First-principles data

At the PBEsol level, the (11-20) surface plane of MoRu2Co [P-6m2] (8.1 Å thin film) shows a γ_surf of 2.96 J m-2.

At the PBEsol level, VMo2CrN4 [P-6m2] shows an atomic volume of 8.9 Å³ per atom.

According to HISS, stannite Cu2ZnSiTe4 [I-42m] has a calculated max. energy gap near E_F of 1.463 eV and a calculated occupied-unoccupied gap of 1.463 eV. Experiment gives Cu2ZnSiTe4 (I-42m) a band gap of 1.47 eV (stannite, 300 K, direct).

According to PBEsol, CsScS2 [R3m] has an atomic volume of 24.9 Å³ per atom.

At the v2-sregTM level, ordered MoAs0.5P0.5 [P-6m2] shows a mean density of states in a window of roughly ±0.4 eV centred on E_F of 0.445 states/eV per atom.

At the HSE06 level, Rb3MnH5 [I4/mcm] (remark: not the ground state) shows a length of lattice vector a of 7.962 Å and a c of 12.15 Å.

According to PBEsol, Mn replacing Co in CaCoSb2 [P4/nmm] (1 out of 8) has a substitution energy of 0.56 eV.

According to HSE06, a neutral native O interstitial in Sr2ScRuO6 [R-3] (30-atom supercell, referenced to the pure elements) (remark: not the ground state; doubtful: it includes the strain energy of another functional's geometry) has an E_form of 1.56 eV.

At the PBEsol+D3(BJ) level, CaGa4O7 [C2/c] (remark: doubtful: it includes the strain energy of another functional's geometry) shows a ΔE_f of -2.20 eV per atom.

At the HSEsol level, neutral antisite Ru on the La sublattice in La2Ru3Ni [R-3m] (supercell of 24 atoms) shows a mean density of states in a window of roughly ±0.4 eV centred on E_F of 0.626 states/eV per atom.

At the HSE06 level, the (001) surface of WCo8 [I4/mmm] (3.5 Å film) shows a maximum spin magnetic moment on a single atom of 2.230 Bohr magnetons.

At the r2SCAN level, a neutral Pd vacancy in MnFePdNi [Cm] (32-atom cell, from the pure elements) (remark: doubtful) shows an E_form of 1.69 eV.

At the v2-sregTM level, the (101) surface plane of Zr2Sn [I4/mcm] (8.7 Å thin film) shows a workfunction of 3.67 eV.

At the r2SCAN level, Cd replacing Ag in YAgIn5 [P4/mmm] (1 out of 4) shows a substitution energy of 0.44 eV.

According to rMS-RPBEl, the (10-10) surface plane of beta-NaN3 (6.3 Å thin film) has an ionization potential of 5.01 eV.

At the r2SCAN level, Sb replacing Si in akimotoite (MgSiO3) [R-3] (1 out of 8) shows a total spin magnetic moment of the cell of 1 Bohr magnetons and a maximum spin magnetic moment on a single atom of 0.149 Bohr magnetons.